According to r²SCAN, Zn₆Al in P4/nbm has a volumetric mass density of 6.40 g cm⁻³. At the r2SCAN+rVV10 level, Na₂Sn(OH)₆ in R3̄ shows an electron effective mass in the ab plane of 0.44 m0 and an electron effective mass along the c axis of 0.50 m0. At the HSE level, InTaF6 in P1 shows a theoretical lowest direct bandgap of 4.90 eV, a theoretical SOC-corrected band gap of 4.76 eV and a theoretical lowest direct bandgap including spin-orbit interaction of 4.76 eV. At the r²SCAN level, ScRhPt₆ in P4/mmm shows a lightness in the CIE L*a*b* color space of 84, a CIELAB a* of -3, a CIELAB b* (+ yellow, − blue) of 0.00 and a colour coordinate C* (CIELAB) of 3. According to r²SCAN, SrCu₆Zn₆ in Immm has an enthalpy of formation of -0.1 eV/atom. At the r²SCAN level, orthorhombic Ca₂Si shows an energy spacing of the two uppermost valence bands of 0.30 eV. According to r²SCAN, HfZr3Sn2 in P-4m2 has a ρ × λ (worst axis) of 52.5 ×10⁻¹⁶ Ω m². At the r²SCAN level, KYb(CO₃)₂ in C2/c shows a total magnetic moment per atom of 0.1 μ_B/atom.